Computed values

With DFT-r2SCAN, we obtain for cubic carnegieite AlNaSiO$_4$ a quadrupole coupling size (Al) of 1.70 MHz, a highest NQR line (Al) of 0.511 MHz, a field gradient Vzz (Si) of -0.78 ×10²¹ V/m² and a field gradient's asymmetry (Si) of 0.00.
Calculations on cubic ReBi$_3$O$_8$ (#199) with DFT-r2SCAN yield a quadrupole coupling size (Re) of 154 MHz and a highest NQR line (Re) of 46.2 MHz.
With r²SCAN+rVV10, we obtain for tetragonal TiAg$_2$Fr$_2$S$_4$ (#132) a quadrupole coupling size (Ti) of 7.45 MHz, a highest NQR line (Ti) of 1.60 MHz, a field gradient Vzz (S) of 4.55 ×10²¹ V/m², a field gradient's asymmetry (S) of 0.56, a quadrupole coupling size (S) of 7.64 MHz and a highest NQR line (S) of 4.01 MHz.
Calculations on orthorhombic PtCaBaSi$_3$ (#69) with DFT-r2SCAN yield a quadrupole coupling size (Ca) of 1.38 MHz and a highest NQR line (Ca) of 0.292 MHz.
Calculations on hexagonal In$_3$AuPt$_2$La$_3$ (#189) with DFT-r2SCAN yield a quadrupole coupling size (In) of 129 MHz and a highest NQR line (In) of 21.4 MHz.
With DFT-r2SCAN, we obtain for tetragonal InNi$_2$Hf$_2$Sb (#122) a quadrupole coupling size (Ni) of 9.49 MHz, a highest NQR line (Ni) of 5.44 MHz, a field gradient Vzz (In) of -1.16 ×10²¹ V/m², a field gradient's asymmetry (In) of 0.00, a quadrupole coupling size (In) of 21.7 MHz and a highest NQR line (In) of 3.62 MHz.
Calculations on hexagonal Ni$_3$Cs$_2$S$_4$ (#194) with r²SCAN+rVV10 yield a quadrupole coupling size (Ni) of 45.6 MHz and a highest NQR line (Ni) of 23.5 MHz.
Calculations on monoclinic Ir$_2$GaBiS$_6$ (#11) with DFT-r2SCAN yield a quadrupole coupling size (Ga) of 25.0 MHz and a highest NQR line (Ga) of 14.3 MHz.